The reaction [C4H4N]* + Hf(NMe2)4 → NMe2* + [C4H4N]Hf(NMe2)3* (Hf(NMe2)4 = tetrakis(dimethylamido)hafnium) at a full inhibitor layer of pyrrole (bound by pyrrole → C4H4N* + ½ H2; 4.0 per nm²), less one molecule per cell, on bare copper(111) (1.48 nm² surface unit cell, gas-phase pressure of 10 Pa) was studied in transition-state theory on optB88-vdW//r2SCAN+rVV10 (remark: not checked against measurements; the product can fall back, so it assumes a further step that takes 1 s; with estimated vibrations), where its log10 of the net rate per site in s⁻¹, ignoring competing reactions (150 °C) equals -1.3, its log10 of the net rate per site in s⁻¹, ignoring competing reactions (250 °C) equals -4.6 and its log10 of the net rate per site in s⁻¹, ignoring competing reactions (350 °C) equals -6.8.

Within transition-state theory on optB88-vdW//r2SCAN+rVV10, the reaction O-H* + InCp → O-In* + CpH (InCp = (cyclopentadienyl)indium) at a full inhibitor layer of (dimethylamino)trimethylsilane (bound by SiMe3(NMe2) + H* → SiC3H9* + C2H7N; 2.8 per nm²), less one molecule per cell, on a-SiO2 with an OH site density of 4.1 sites/nm² (1.45 nm² surface unit cell, gas-phase pressure of 10 Pa) (remark: not checked against measurements; one patch of a glass that a learned potential made; the slab has a lower form; with estimated vibrations) is found to have a log10 of the net rate per site in s⁻¹, ignoring competing reactions (150 °C) of 0.1, a log10 of the net rate per site in s⁻¹, ignoring competing reactions (250 °C) of 0.2 and a log10 of the net rate per site in s⁻¹, ignoring competing reactions (350 °C) of 0.3.

Within transition-state theory on r2SCAN+rVV10, the reaction AlEt3 → AlEt2* + Et* (AlEt3 = triethylaluminium) at a full inhibitor layer of aniline (bound by aniline → C6H6N* + ½ H2; 2.6 per nm²) on bare molybdenum(110) (1.54 nm² surface unit cell, gas-phase pressure of 10 Pa) (remark: not checked against measurements; an upper limit; from a constrained structure, not a true saddle; the final products' energy is unknown; the inhibitors move aside, over an unknown barrier; the true top may be higher; with estimated vibrations) is found to have a log10 of the net rate per site in s⁻¹, ignoring competing reactions (150 °C) of -23.5, a log10 of the net rate per site in s⁻¹, ignoring competing reactions (250 °C) of -19.5 and a log10 of the net rate per site in s⁻¹, ignoring competing reactions (350 °C) of -16.8.

Within transition-state theory on r2SCAN+rVV10, the reaction C4H9S* + H2 → BuSH + H* at a full inhibitor layer of butanethiol (bound by BuSH + OH* → C4H9S* + H2O; 3.0 per nm²) on hydroxylated monoclinic ZrO2(-111), with 4.5 bridging OH per nm² (1.33 nm² cell, gas at 10 Pa) (remark: this method missed its lab check on layers' densities and losses; a higher saddle may lie on the way; the loss may only thin the layer; the reference surface relaxed to a lower form; the surface rearranged as it relaxed) is found to have a log10 of the net rate per site in s⁻¹, ignoring competing reactions (150 °C) of -14.3, a log10 of the net rate per site in s⁻¹, ignoring competing reactions (250 °C) of -10.0, a log10 of the net rate per site in s⁻¹, ignoring competing reactions (350 °C) of -7.2 and a log10 of the net rate per site in s⁻¹, ignoring competing reactions (450 °C) of -5.1.